HfO2 (space group Pca21), F on O's site next to Si on Hf's site, in its lowest form at each charge by HSE06 (remark: not checked against measurements) -> change in formation energy at a hydrostatic volume change of -1.5% (charge -1, Fermi level at the valence band top) 190 meV, change in formation energy at a hydrostatic volume change of +1.5% (charge -1, Fermi level at the valence band top) -196 meV, change in formation energy at -2% biaxial strain in the (001) plane (charge -1, Fermi level at the valence band top) 234 meV, change in formation energy at +2% biaxial strain in the (001) plane (charge -1, Fermi level at the valence band top) -345 meV, change in formation energy at -1% strain under uniaxial stress along [100] (charge -1, Fermi level at the valence band top) 28 meV, change in formation energy at +1% strain under uniaxial stress along [100] (charge -1, Fermi level at the valence band top) -37 meV
4H-SiC (space group P63mc), interstitial Au, in its lowest form at each charge by HSE06 (remark: not checked against measurements) -> change in formation energy at a hydrostatic volume change of -1.5% (charge -1, Fermi level at the valence band top) 461 meV, change in formation energy at a hydrostatic volume change of +1.5% (charge -1, Fermi level at the valence band top) -448 meV, change in formation energy at -2% biaxial strain in the (001) plane (charge -1, Fermi level at the valence band top) 818 meV, change in formation energy at +2% biaxial strain in the (001) plane (charge -1, Fermi level at the valence band top) -1012 meV, change in formation energy at -1% strain under uniaxial stress along [100] in the most favourable orientation (charge -1, Fermi level at the valence band top) 106 meV, change in formation energy at +1% strain under uniaxial stress along [100] in the most favourable orientation (charge -1, Fermi level at the valence band top) -225 meV
Si, O(Si), most stable geometry for each charge state by HSE06 -> change in formation energy at a hydrostatic volume change of -1.5% (charge -1, Fermi level at the valence band top) -117 meV, change in formation energy at a hydrostatic volume change of +1.5% (charge -1, Fermi level at the valence band top) 100 meV, change in formation energy at +2% biaxial strain in the (001) plane in the most favourable orientation (charge -1, Fermi level at the valence band top) -174 meV, change in formation energy at -1% strain under uniaxial stress along [110] in the most favourable orientation (charge -1, Fermi level at the valence band top) -246 meV, change in formation energy at +1% strain under uniaxial stress along [110] in the most favourable orientation (charge -1, Fermi level at the valence band top) -38 meV
corundum (Al2O3), Va(O)-Si(Al) pair, most stable geometry for each charge state by HSE06 (remark: not checked against measurements) -> change in formation energy at a hydrostatic volume change of -1.5% (charge -1, Fermi level at the valence band top) 171 meV, change in formation energy at a hydrostatic volume change of +1.5% (charge -1, Fermi level at the valence band top) -184 meV, change in formation energy at -2% biaxial strain in the (001) plane (charge -1, Fermi level at the valence band top) 166 meV, change in formation energy at +2% biaxial strain in the (001) plane (charge -1, Fermi level at the valence band top) -546 meV, change in formation energy at -1% strain under uniaxial stress along [100] in the most favourable orientation (charge -1, Fermi level at the valence band top) -83 meV, change in formation energy at +1% strain under uniaxial stress along [100] in the most favourable orientation (charge -1, Fermi level at the valence band top) -224 meV